Q: What does r2SCAN give for β-SrSi2(100) [I4_1/amd] (film thickness 8.8 Å)?
A: The work function is 3.09 eV.

Q: What does PBEsol give for the (10-10) surface of CrMnTe2 [P-3m1] (7.1 Å film)?
A: The work function is 4.50 eV.

Task: estimate the PBEsol result for Ag3Ca3P2As(10-10) [P-62m] (film thickness 18.1 Å).
Answer: work function 2.39 eV

Q: What does PBE+D3(BJ) give for Ga3AsSb2(100) [I-4m2] (film thickness 6.3 Å) (remark: doubtful)?
A: The work function is 4.54 eV.